First-principles data

dried amorphous SiO2 with strained, exposed Si sites and 1.4 free OH/nm², band of the rock of CH3 bonded to Si (the highest in wavenumber of 3 such; 3 modes per cell) at the reacting site after the step O-H* + SiMe3(NMe2) → O-SiMe3* + HNMe2, 1.5 nm² surface cell by r2SCAN+rVV10 (remark: not checked against measurements; one small patch, and a learned potential made the glass; the product may have lower forms) -> infrared intensity (per cell, field normal to the surface) 72 km/mol